DFT results

[r2SCAN meta-GGA] KMgTlF4 (I4mm): a = 3.995 angstrom, lattice parameter c = 13.62 angstrom, D_calc = 5.250 g/cm3, average nearest-neighbor distance ⟨d_NN⟩ = 2.217 angstrom
[PET-OMAD-S+D3(BJ) (machine-learned potential)] half-Heusler AsIrTi, biaxially strained by -1% in the (001) plane: total energy per atom referenced to zero strain = 1.697 meV per atom, average in-plane stress (tensile positive) = -1.703 GPa
[AM05] NbSi2Ti (Immm): electronic DOS in a window of about ±0.2 eV centered on the Fermi energy = 0.481 states/eV per atom, ⟨v_F⟩ = 5.449 10⁵ m/s
[r2SCAN+rVV10] Pt8Sn (I4/mmm): heat of formation = -0.18 eV atom⁻¹
[PET-OMat-S (machine-learned potential)] LaMnNbO6 (P312): Hill-averaged shear modulus G_H = 51.48 GPa, polycrystalline Young's modulus (Hill) = 137.1 GPa, elastic tensor component C11 = 242.7 GPa, elastic tensor component C12 = 117.2 GPa, elastic tensor component C13 = 92.89 GPa, elastic tensor component C33 = 163.5 GPa
[r2SCAN meta-GGA] Co2PdSn4 (R-3m), +2.25% biaxial strain in the (0001) plane: a = 4.173 angstrom, lattice parameter c = 26.85 angstrom, D_calc = 8.603 g/cm3, average nearest-neighbor distance ⟨d_NN⟩ = 2.631 angstrom, minimum first-shell distance around Pd = 2.644 angstrom, maximum distance from Pd to its first-shell neighbors = 2.795 angstrom
[DFT (PBEsol)] Rh3As2 (P-3m1): electronic DOS in a window of about ±0.2 eV centered on the Fermi energy = 1.061 states/eV per atom
[SCAN] Hf2InMo (P4/mmm), P = 2 GPa: electronic DOS in a window of about ±0.2 eV centered on the Fermi energy = 0.496 states/eV per atom, ⟨v_F⟩ = 4.538 10⁵ m/s
[PET-MAD-S 1.6 (machine-learned potential)] As2BeCs2K2 (R-3m): atomic volume = 38.9 Å³ per atom
[mBEEF] K2NaP (F-43m): effective mass of electrons = 0.21 mₑ
[HSE06 hybrid DFT] BLa2 (R-3m): heat of formation = 0.10 eV atom⁻¹
[PBEsol+SOC] Mn2FeSn (P4/mmm): electronic DOS in a window of about ±0.2 eV centered on the Fermi energy = 0.813 states/eV per atom, maximum local spin moment = 2.176 μ_B, largest orbital moment magnitude on any atom = 0.054 μ_B
[r2SCAN+D3(BJ)] Al4InSb5 (I-4) (remark: doubtful: it includes the strain energy of another functional's geometry): heat of formation = -0.23 eV atom⁻¹
[MACE-MPA-0 (machine-learned potential)] Ba3CdPd3Si2Zn3 (Cm): atomic volume = 25.3 Å³ per atom
[AM05] Zn2Sc2Zr (I4/mmm): heat of formation = -0.16 eV atom⁻¹
[DFT (PBEsol)] C3Ge4Pb (P3m1) (remark: without LO-TO splitting): top zone-centre optical mode = 814 cm⁻¹
[HSE06 hybrid DFT] Mo3Nb4Ta2W3 (Cm): heat of formation = -0.07 eV atom⁻¹
[DFT (PBEsol)] As4CaSr5 (P-3m1): calculated lowest direct bandgap = 0.717 eV
[GW (G₀W₀@r2SCAN)] SnSi3 (P3m1): calculated energy gap = 0.51 eV
[HSE06 hybrid DFT] Pt3AuZn4 (P4/mmm): electronic DOS in a window of about ±0.2 eV centered on the Fermi energy = 0.208 states/eV per atom
[r2SCAN meta-GGA] Al5As2P3 (R3m), biaxially strained by +1.5% in the (0001) plane: static dielectric constant κ = 9.9
[r2SCAN meta-GGA] NbTiVW (F-43m), biaxially strained by +0.75% in the (001) plane: calculated energy gap = 0.00 eV
[DFT (PBEsol)] Ra2Be4AsP3 (Amm2): bulk modulus B_0 = 69 GPa
[PBEsol+DMFT] TiCo3 (R-3m): maximum long-time d-shell magnetic moment in the paramagnetic phase = 0.375 μ_B, largest unscreened (instantaneous) d-shell local moment = 1.617 μ_B, quasiparticle mass enhancement = 1.695